{"formula": "complex of Mn_Mo and a nearby H adatom in unsupported monolayer 2H-MoTe₂", "xc": "HSE06", "remark": "the same atoms are lower as another defect; such sites, shapes and spins missed their lab check", "nearest-neighbor distance of the Mn atom (to Te) in the +1 charge state [angstrom]": 2.63, "Bader charge of the Mn atom in charge state +1 [e]": 0.80, "nearest-neighbor distance of the H atom (to Te) in the +1 charge state [angstrom]": 1.69, "perpendicular height of the H atom above the sheet's outermost atomic plane for q = +1 [angstrom]": 1.34, "Bader charge of the H atom in charge state +1 [e]": -0.22, "nearest-neighbor distance of the Mn atom (to Te) in the 0 charge state [angstrom]": 2.62}